{"compound": "Cu3VSe2S2", "space_group": "Cmm2", "method": "DFT (LDA)", "remark": "doubtful: it includes the strain energy of another functional's geometry", "ΔH_mix relative to Cu3VSe4 (P-43m) and Cu3VS4 (P-43m) [meV atom⁻¹]": -3.611}